Computed values

TiSc4N5(1 1 0) [No. 139], 4.4-Å-thick slab by r²SCAN -> surface energy σ 1.38 J/m²
Cr2ReO6(1 0 0) [No. 136], 9.0-Å-thick slab by r²SCAN -> surface energy σ 1.69 J/m²
Hf2N2O(0 1 0) [No. 11], 5.1-Å-thick slab by HSE -> surface energy σ 2.10 J/m²
Fe4TaHf5(1 1 0) [No. 123], 6.6-Å-thick slab by r²SCAN (remark: doubtful) -> surface energy σ 2.14 J/m²
MgLaNi2Si2 [P-3m1], (11-20) surface, 6.1 Å film by HSE (remark: doubtful: it includes the strain energy of another functional's geometry) -> surface energy σ 1.39 J/m²
ditantalum silicide (Ta2Si) [No. 62], (1 0 0) surface plane, 6.7-Å-thick slab by LDA (remark: doubtful: it includes the strain energy of another functional's geometry) -> surface energy σ 3.45 J/m²
pyrite-type SiN2(0 0 1), 4.4-Å-thick slab by r²SCAN -> surface energy σ 2.35 J/m²
NiRh8(0 0 1) [No. 139], 7.5-Å-thick slab by GGA-PBEsol -> surface energy σ 2.80 J/m²
UCs2I6(10-10) [No. 164], 7.1-Å-thick slab by GGA-PBEsol (remark: doubtful: the cells may be in different spin or electronic states, so their differences needn't come from the stated change) -> surface energy σ 0.08 J/m²
Al5CuNi3Ir(1 1 0) [No. 99], 4.1-Å-thick slab by r²SCAN -> surface energy σ 1.76 J/m²
ordered Ti2Ge0.5Si0.5(1 0 1) [No. 124], 7.7-Å-thick slab by HSE (remark: doubtful: it includes the strain energy of another functional's geometry) -> surface energy σ 2.19 J/m²
ZnPdRhFe(1 1 0) [No. 216], 4.2-Å-thick slab by r²SCAN -> surface energy σ 1.75 J/m²
half-Heusler RuZrSb(1 1 0), 11.1-Å-thick slab by r2SCAN+SOC (remark: doubtful: it includes the strain energy of another functional's geometry) -> surface energy σ 1.45 J/m²
TiAl5 [Cmmm], (010) surface, 12.5 Å film by BEEF-vdW (remark: doubtful: it includes the strain energy of another functional's geometry) -> surface energy σ 1.10 J/m²
SrSbO2Cl(1 0 0) [No. 63], 5.6-Å-thick slab by GGA-PBEsol -> surface energy σ 0.77 J/m²
Al5Cu3Co(1 0 0) [No. 119], 6.0-Å-thick slab by r²SCAN (remark: doubtful) -> surface energy σ 1.16 J/m²